Simulation summary

Formula & System & Functional & Remark & Shortest distance from the molecule's C to an inhibitor's H [Å] & Height of the precursor's Mo above the undisturbed layer's top heavy atom [Å] & Net Bader charge of the adsorbed molecule [e] \\
\hline
TiN(100) (clean surface) & Mo(CO)6 adsorbed on a full inhibitor layer of butylphosphonic acid (bound by BuPO3H2 → PC4H10O3* + ½ H2; 5.6 per nm²), less one molecule per cell,, 1.78 nm² surface unit cell & r²SCAN+rVV10 & its electronic state is in doubt & 2.66 & 2.1 & -0.02 \\